Simulation summary

- Bi2Mo3O12 (dibismuth trimolybdenum dodecaoxide) [Pbcn]: DFT-r2SCAN electron self-trapping energy 0.76 eV, self-trapped electron level depth 2.02 eV, electron self-trapping energy at a metal or metalloid site 0.76 eV